Computed values

Task: estimate the PBEsol result for TiFePb2O6 (Fm-3m).
Answer: net magnetization 0.20 μB/atom

Task: estimate the MACE-MPA-0+D3(BJ) (machine-learned potential) result for Ag2ZnGeS2Se2 (Fmm2) (remark: without LO-TO splitting).
Answer: ω<sub>max</sub>(Γ) 334 cm⁻¹

Q: What does OFR2 give for Al<sub>5</sub>Ir<sub>4</sub>Mn (P4/mmm)?
A: The calculated electronic band gap is 0.00 eV.

Task: estimate the r²SCAN result for O<sub>4</sub>Rb<sub>2</sub>U (Cmmm).
Answer: volume 23.9 Å³/atom

Task: estimate the CHGNet 0.3.0+D3(BJ) (machine-learned potential) result for AlGaO<sub>7</sub>Zn<sub>4</sub> (P6<sub>3</sub>/mmc) (-1.5% biaxial strain parallel to (0001)).
Answer: E<sub>strained</sub> − E<sub>unstrained</sub> 4.857 meV atom⁻¹ and mean in-plane normal stress in the tension-positive convention -4.788 GPa

Q: What does SOGGA give for Cu<sub>7</sub>MgS<sub>5</sub>Se<sub>3</sub> (P3m1)?
A: The volume is 18.3 Å³/atom.

Q: What does PBEsol give for InPd<sub>6</sub>Te (P4/mmm)?
A: The electronic density of states near the Fermi level (within about 0.2 eV) is 0.520 states/eV per atom, the isotropic shear modulus μ (Hill approximation) is 50.92 GPa, the VRH Young's modulus is 138.8 GPa, the stiffness matrix element C11 is 220.3 GPa, the stiffness matrix element C12 is 141.9 GPa and the stiffness matrix element C13 is 144.9 GPa.

Task: estimate the SCAN+rVV10 result for Mn<sub>2</sub>SeTe (Pmmn) (remark: not the ground state).
Answer: electronic density of states near the Fermi level (within about 0.2 eV) 0.184 states/eV per atom, near-E<sub>F</sub> spin polarization 39.14 % and maximum site-projected spin moment 4.509 μB